We ran PBEsol on monoclinic Ca<sub>2</sub>Nb<sub>2</sub>O<sub>7</sub> (calcium pyroniobate) [C2/m, #12] and found that its shear modulus (Hill average) is 29.65 GPa, its Young's modulus (Hill average) is 80.32 GPa, its Poisson's ratio (Hill average) is 0.354, its longitudinal speed of sound in a polycrystal is 6.044 km/s and its transverse speed of sound in a polycrystal is 2.869 km/s.
We ran MACE-MPA-0 (machine-learned potential) on ZrNiCu [I4mm] and found that its shear modulus (Hill average) is 59.67 GPa, its Young's modulus (Hill average) is 155.2 GPa, its elastic constant C11 is 173.9 GPa, its elastic constant C12 is 112.0 GPa, its elastic constant C13 is 88.73 GPa and its elastic constant C33 is 248.5 GPa.
We ran PET-MAD-S 1.6 (machine-learned potential) on CsCdAs [P4/nmm] and found that its shear modulus (Hill average) is 13.30 GPa, its Young's modulus (Hill average) is 32.63 GPa, its elastic constant C11 is 46.73 GPa, its elastic constant C12 is 7.24 GPa, its elastic constant C13 is 12.68 GPa and its elastic constant C33 is 25.36 GPa.
We ran LDA on trigonal Ca<sub>2</sub>Al<sub>2</sub>S<sub>2</sub>Se<sub>3</sub> [P-3m1, #164] and found that its shear modulus (Hill average) is 20.34 GPa, its Young's modulus (Hill average) is 52.07 GPa, its elastic constant C11 is 87.49 GPa, its elastic constant C12 is 32.35 GPa and its elastic constant C13 is 19.60 GPa.